Computed values

hydrogenated amorphous silicon carbonitride (a-SiCN:H, 21 at.% H, Si46N32C26H28 cell), one H2O molecule, one cell's permeation bottleneck, inside a 11 Si/5 C/6 N ring, center 1.71 Å from the nearest original glass atom position, tightest contact 1.60 Å from H to H
functional: PBE0-D3(BJ) on r²SCAN+rVV10 geometries
remark: not checked against measurements; the glass is a bond-switching model; for the intact gas, which may also react with the glass
barrier to permeation (highest point of the easiest path through the glass, relative to the free gas): -0.06 eV
barrier to diffusion (highest point of the easiest path through the glass, relative to the lowest site): 1.15 eV

a-SiBCN (8 at.% H, Si28B24N54C8H10 supercell), one H2O molecule, bottleneck in one cell, ring of 3 Si + 4 B + 1 C + 6 N, center 1.63 Å from the closest atom of the pristine glass, closest contact d(H–N) = 1.64 Å
functional: r²SCAN on r²SCAN+rVV10 geometries
remark: not checked against measurements; the glass is a bond-switching model; for the intact gas, which may also react with the glass
barrier to permeation (highest point of the easiest path through the glass, relative to the free gas): 1.01 eV
barrier to diffusion (highest point of the easiest path through the glass, relative to the lowest site): 1.54 eV

hydrogenated amorphous silicon carbonitride (a-SiCN:H, 39 at.% H, Si36N22C28H54 cell), one H2 molecule, one cell's permeation bottleneck, inside a 13 Si/10 C/3 N ring, center 1.99 Å from the nearest original glass atom position, tightest contact 2.13 Å from H to H
functional: rev-vdW-DF2 on r²SCAN+rVV10 geometries
remark: not checked against measurements; the glass is a bond-switching model
barrier to permeation (highest point of the easiest path through the glass, relative to the free gas): 0.24 eV
barrier to diffusion (highest point of the easiest path through the glass, relative to the lowest site): 0.39 eV

densified amorphous SiO2, one triplet O2 molecule, at one cell's bottleneck, in a ring of 7 Si and 7 O atoms, centred 1.87 Å from the nearest atom of the undisturbed glass, closest contact O to O 2.36 Å
functional: rev-vdW-DF2 on r²SCAN+rVV10 geometries
remark: not checked against measurements; the glass is a bond-switching model; the search can miss sites where the gas takes an electron or reacts
barrier to permeation (highest point of the easiest path through the glass, relative to the free gas): 2.01 eV
barrier to diffusion (highest point of the easiest path through the glass, relative to the lowest site): 1.79 eV